DFT results

r2SCAN on r2SCAN+rVV10 geometries predicts that a surface Rh atom (bonded to 9 Rh, and to 2 C of the adsorbate; 0.2 Å above the adsorbate-free surface's top heavy atom; one of 3 alike) beside intact adsorbed benzene on pristine Rh(111) (1.01 nm⁻² coverage) has an initial-state Bader charge of Rh (no core hole) of 0.06 e and an atoms-in-molecules (AIM) charge on Rh with the core vacancy present and its charge counted of -0.06 e.